Calculated properties

Task: estimate the r²SCAN+rVV10 result for rhombohedral Be1 Cl6 Pb1 Tl2 in R3.
Answer: volume per atom 30.4 Å3/atom

Task: estimate the DFT-r2SCAN result for cubic Ir2 Sc1 Y1 in Fm$\bar{3}$m.
Answer: volume per atom 18.3 Å3/atom

Task: estimate the DFT-r2SCAN result for monoclinic Ag1 Hf1 Sc1 in C2/m.
Answer: volume per atom 20.8 Å3/atom

Q: What does DFT-r2SCAN give for orthorhombic Au1 Ba1 Ca2 in Cmcm?
A: The volume per atom is 37.8 Å3/atom.

Task: estimate the r²SCAN+rVV10 result for orthorhombic Ba2 Bi3 Zn1 in Pmm2.
Answer: volume per atom 36.8 Å3/atom

Task: estimate the r²SCAN+rVV10 result for monoclinic bismuth phosphide in C2/m.
Answer: volume per atom 28.1 Å3/atom

Task: estimate the r²SCAN+rVV10 result for monoclinic Br4 Pb1 Yb1 in P2/m.
Answer: volume per atom 33.3 Å3/atom

Task: estimate the DFT-r2SCAN result for cubic In1 Mg1 Pt1 in F$\bar{4}$3m.
Answer: volume per atom 21.0 Å3/atom